LDA gives a (100) film of Pt2GeSi (about 7 Å thick (on the ordered crystal's own axes), with Ti for the outermost Ge) an electronic density of states near the Fermi level (within about 0.2 eV) of 0.432 states/eV per atom. PBEsol gives the Nb_{Ti} defect (next to 6 N) in C1 N3 Ti4 (Pm-3m, cubic) (doped with 25% niobium) a unit-cell parameter a of 4.274 Å, an average distance from the impurity site to the 6 nearest atoms of 2.137 Å and a per-atom volume change ΔV/V_0 of 3.406 %.